First-principles data

Crystal; Space group; Case; Method; D(E) averaged from about 0.2 eV below to about 0.2 eV above E_F [states/eV per atom]
PtCuAl₄; C2/m, No. 12; (001) face, 21.1 Å thick; GGA-PBEsol; 0.372